First-principles data

[r2SCAN meta-GGA] O vacancy near the interface of HfO2/SiO2 on Si(001) (model 2), 0.1 Å into the amorphous SiO2 from interface 3, the second interface of SiO2 with HfO2, at a site bonded to 1 Hf + 1 Si (remark: one site in one model; a nearby site is lower; a lower state of another sort isn't counted; includes a wider rearrangement of the stack; not converged with the cell's size; the same calculation in HSE06 missed its lab check): E(+2/0) − EV, with EV of Si = 0.26 eV